First-principles data

| formula | space group | system | method | remark | result |
|---|---|---|---|---|---|
| Bi2Sb4SeTe8 | - | nanosheet | LDA | doubtful | electron affinity 4.69 eV |
| N4Ti2VZr | F222 | - | MS-PBEl | - | density of states within about 0.4 eV of the Fermi level 0.383 states/eV per atom; largest spin moment on one atom 1.893 μB |
| Cu5Sc | F-43m | Ti(Sc), 1 of 4 replaced | r2SCAN+rVV10 | - | density of states within about 0.4 eV of the Fermi level 0.508 states/eV per atom |
| CS3Sc4 | Cmmm | - | LDA | - | volume 15.6 Å³ per atom |